{"formula": "Nb₂SC MAX phase", "case": "(112̄0) surface, 4.9 Å thick film", "xc": "PBEsol", "near-Fermi-level density of states (DOS, window half-width ≈ 0.2 eV) [states/eV per atom]": 0.496}
{"formula": "cubic TiCu₂Al", "sg": "Fm3̄m", "case": "Zn substitutional on Al, 1-in-8 replacement", "xc": "optB88-vdW", "remark": "doubtful: it includes the strain energy of another functional's geometry", "energy of substitution [eV]": 0.29}